First-principles data

When CdTb₂Ge₂ [No. 127] is calculated with r²SCAN, the B_0 is 82 GPa.
We ran r²SCAN on BiPd₄Sr₂Sb₃ [No. 115] and found that its average Bader volume per Sr atom is 19.9 Å³, its average Bader volume per Pd atom is 22.9 Å³, its average Bader volume per Bi atom is 27.0 Å³ and its average Bader volume per Sb atom is 27.0 Å³.
We ran r2SCAN+rVV10 on Nb₃S₄ [No. 164] and found that its density of states at the Fermi level is 0.30 per eV per atom.
When BaYCuSeS2 [Cmcm] is calculated with r²SCAN (remark: elastically unstable), the D_calc is 4.89 g/cm^3.
We ran r²SCAN on AuRuCa₂N [No. 123] and found that its VLT (10 nm film) is 40 %, its spectral extent of optical hyperbolicity is 0.00 eV and its average interband ε₂ between 800 and 2500 nm is 33.
We ran r²SCAN on Na3Sc2InO6 [C2/m] and found that its VB1–VB2 splitting is 0.02 eV.
We ran r²SCAN on Ga₃ZnON₃ [No. 1] and found that its m*_DOS (electrons) is 0.18 m_0, its effective density of states at the conduction band edge at 300 K is 1.8e+18 per cm³, its energy separation between the two lowest conduction bands is 1.78 eV, its hole mass is 0.87 m_0, its effective hole mass for density of states calculations is 2.3 m_0 and its N_V (300 K) is 8.6e+19 per cm³.
When InNi₃La₂Si₄ [No. 115] is calculated with r²SCAN, the ρλ product along the least favorable axis is 51.0 ×10⁻¹⁶ Ω m².
When NaCeBe2H8 [R-3] is calculated with HSE, the calculated smallest direct gap is 3.42 eV.
We ran r2SCAN + SOC on CoPt6Cu [Fm-3m] and found that its orbital moment per Co atom (M ∥ a) is 0.063 μ_B, its orbital moment per Pt atom (M ∥ a) is 0.040 μ_B and its orbital moment per Cu atom (M ∥ a) is 0.012 μ_B.
When SnSrSe₂ [No. 166] is calculated with r2SCAN+rVV10, the ab-plane effective electron mass is 0.20 m_0 and the electron effective mass along c is 0.71 m_0.
When Nd4N2S3 [C2/m] is calculated with r²SCAN, the formation energy per atom is -2.10 eV/atom.